Simulation summary

With HISS, we obtain for a V_O–N complex near the a-Al2O3/bixbyite In2O3(001) interface (in the bixbyite In2O3 region, d = 4.7 Å from interface 1) (remark: one site in one model; not checked against measurements) an energy of the passivation reaction (products minus reactants), with the atomic chemical potential set by N2 molecules and E_F at the centre of the gap of bixbyite In2O3 of 3.05 eV and a passivation reaction energy (negative if exothermic) from NH3, releasing 3/2 H2 (Fermi level at mid-gap of bixbyite In2O3) of 4.28 eV. Calculations on oxygen-vacancy–nitrogen complex near the interface of an amorphous HfO2 film on amorphous In2O3 (depth in a-In2O3 = 6.5 Å, relative to interface 1) with r²SCAN (remark: one site in one model; a lower structure may be missing; includes a wider rearrangement of the stack; not checked against measurements) yield an energy change on passivation, atoms exchanged with N2 molecules, Fermi level at midgap of amorphous In2O3 (negative if exothermic) of -1.15 eV and a passivation reaction energy at the midgap Fermi level of amorphous In2O3, NH3 consumed and 3/2 H2 formed (negative if exothermic) of -0.16 eV.